Simulation summary

When MoHf2SiC4 (space group P3m1, no. 156) (uniaxial strain ∥ [1-100]: +1.5%) is calculated with PET-OMAD-S (machine-learned potential), the volume is 13.6 Å^3/atom.
When ordered In0.75Al0.25P0.75Sb0.25 (space group Pmm2, no. 25) ((100) biaxial strain, ε = +1%) is calculated with PBEsol, the theoretical minimum direct band gap is 0.323 eV.
We ran r²SCAN on the yttrium gallium hydride YGaH6 (space group R-3m, no. 166) ((0001) biaxial strain, ε = +2%) (remark: without LO-TO splitting) and found that its top zone-centre optical mode is 1628 cm^-1.
We ran r²SCAN+SOC on the iridium gallium boride Ir3Ga2B (space group Pmm2, no. 25) and found that its density of states N(E) averaged over approximately EF ± 0.2 eV is 0.275 states/eV per atom.